First-principles data

formula & system & theory & remark & result \\
\hline
gas-phase ligand-exchange TS for Si(CH$_3$)$_4$ + Si$_2$H$_6$ → SiH(CH$_3$)$_3$ + CH$_3$SiH$_2$SiH$_3$ & singlet-state reaction & ωB97X-D3(BJ) & - & imaginary frequency ν‡ (absolute value) 435 cm⁻¹; internuclear distance R(Si–Si) of the extra bond between the two reacting species 2.64 angstrom; silicon–silicon Mayer bond order for the additional bond joining the two reactants 0.31; Hirshfeld fragment charge (first reactant) 0.13 e \\
hydroxylated α-cristobalite SiO$_2$(101) (4.9 OH/nm², single silanols) & etch step (*O)SiF3 + H2(g) → *OH + SiHF3(g) (H2 breaking the last Si-O back bond; once the site has reacted with 2 HF), in-plane cell area of 1.63 nm² & transition-state theory on HSE06-D3(BJ)//r²SCAN+rVV10 with a ωB97M-V cluster correction & r2SCAN+rVV10 missed its lab check on barriers & log base 10 of the number of barrier crossings per second per open site from the gas at 25 °C and 1 Torr -38.4; log base 10 of the number of barrier crossings per second per open site from the gas at 250 °C and 1 Torr -21.0; log base 10 of the number of barrier crossings per second per open site from the gas at 600 °C and 1 Torr -11.8 \\
NH$_2$- and NH-covered beta-phase Si$_3$N$_4$(0001) (6.0 and 6.0 per nm², respectively) & F atom (in C5HF6O2, which has no bond to the surface; bonded to C; one of 6 alike) of reacted hexafluoroacetylacetone (enol) (split into C5HF6O2 (with no bond to the surface) and H (on N)), surface concentration Γ = 0.67 nm⁻² & r²SCAN+rVV10 & other products may be lower & F–C bond length 1.34 angstrom; height along the surface normal, measured from the adsorbate-free slab's topmost heavy atom 3.4 angstrom \\
reaction CH$_3$C(C)CHC(CH$_3$)CHO* + O* → CH$_3$C(C)CC(CH$_3$)CHO* + OH* on the Ru(10-11) surface & - & harmonic transition-state theory on optB88-vdW//rev-vdW-DF2 & the same calculation in rev-vdW-DF2 missed its lab check on barriers & log10 of the forward rate constant in s⁻¹ at 200 °C, per site at unit coverages -4.0; log10 of the forward rate constant in s⁻¹ at 300 °C, per site at unit coverages -0.7; log10 of the forward rate constant in s⁻¹ at 400 °C, per site at unit coverages 1.5; log10 of the reverse reaction rate per site in s⁻¹ at unit coverages and 300 °C 2.1 \\